DFT results

When cubic Mg2NF in Fd-3m, #227 is calculated with r²SCAN, the heat of formation is -1.96 eV atom⁻¹.
We ran rev-vdW-DF2 on monoclinic Al2STe2 in C2/m, #12 and found that its heat of formation is -0.66 eV atom⁻¹.
We ran r²SCAN on Y2RePt3Si4 in P-4m2 and found that its heat of formation is -1.06 eV atom⁻¹.
When orthorhombic ScGeNO2 in Imma, #74 is calculated with HSE06, the heat of formation is -1.78 eV atom⁻¹.
When tetragonal CClN in I4mm, #107 is calculated with rVV10, the heat of formation is 0.25 eV atom⁻¹.
We ran PBEsol on Ca2TeSO8 in P-4m2 and found that its heat of formation is -1.91 eV atom⁻¹.
When rhombohedral HgSc4As4Se in R3m, #160 is calculated with r²SCAN, the heat of formation is -0.96 eV atom⁻¹.
We ran r²SCAN on orthorhombic CrCo3 in Pmmm, #47 (remark: doubtful) and found that its heat of formation is 0.22 eV atom⁻¹.
When tetragonal IrCo3Ag3Cu in P-4m2, #115 is calculated with PBEsol, the heat of formation is 0.41 eV atom⁻¹.
When TaCo3 in P63/mmc is calculated with PET-OMat-S (machine-learned potential), the heat of formation is -0.25 eV atom⁻¹.
We ran PET-OMat-S (machine-learned potential) on Ta4C3P in R-3m and found that its heat of formation is -0.61 eV atom⁻¹.
When monoclinic Ni4Mo3WS16 in C2, #5 is calculated with BEEF-vdW, the heat of formation is -0.34 eV atom⁻¹.
We ran PET-OMat-S (machine-learned potential) on tetragonal ScRuZn5 in P4/mmm, #123 and found that its heat of formation is -0.13 eV atom⁻¹.
We ran LDA on Mg8Al in I4/mmm and found that its heat of formation is 0.01 eV atom⁻¹.
We ran PET-OMat-S (machine-learned potential) on triclinic Cu2CdGeS2Te2 in P1, #1 and found that its heat of formation is -0.25 eV atom⁻¹.
We ran r²SCAN on BaLi4Bi2 in R-3m and found that its heat of formation is -0.83 eV atom⁻¹.
When orthorhombic TaVO5 in Pmc2_1, #26 is calculated with TPSS (remark: doubtful: it includes the strain energy of another functional's geometry), the heat of formation is -2.43 eV atom⁻¹.
When rhombohedral CdGeO3 in R-3c, #167 is calculated with HSE06 (remark: doubtful: it includes the strain energy of another functional's geometry), the heat of formation is -1.43 eV atom⁻¹.
When orthorhombic MoNb2WSe8 in Pmm2, #25 is calculated with r2SCAN+D3(BJ), the heat of formation is -0.82 eV atom⁻¹.
When monoclinic Zr2HfTaC2N2 in C2/m, #12 is calculated with PBEsol, the heat of formation is -1.35 eV atom⁻¹.
We ran MACE-MPA-0 (machine-learned potential) on monoclinic SrPt4As6 in C2/c, #15 and found that its heat of formation is -0.68 eV atom⁻¹.
We ran rVV10 on rhombohedral Ta4WTe10 in R3m, #160 and found that its heat of formation is -0.18 eV atom⁻¹.
We ran PBEsol on hexagonal NbCrP in P-62m, #189 and found that its heat of formation is -0.82 eV atom⁻¹.
We ran PBEsol on monoclinic GdYO4 in Cm, #8 and found that its heat of formation is -3.07 eV atom⁻¹.